Simulation summary

Compound, Case, Theory, Remark, (+1/-1) charge transition level above the VBM of In0.5Al0.5As [eV], "EC − Et (+1/-1, In0.5Al0.5As) [eV]", (0/-1) charge transition level above the VBM of In0.5Ga0.5As [eV], "EC − Et (0/-1, In0.5Ga0.5As) [eV]", (0/-1) charge transition level above the VBM of In0.5Al0.5As [eV], "EC − Et (0/-1, In0.5Al0.5As) [eV]"
"V_As near the In0.5Al0.5As/In0.5Ga0.5As(001) interface, with the In0.5Al0.5As pseudomorphic", "8.1 Å into the In0.5Al0.5As from interface 2, at a site bonded to 2 Al + 2 In", HSE06, one site in one model; one charge is only metastable; this method missed its lab check, 0.97, 0.36, 0.66, -0.14, 0.88, 0.45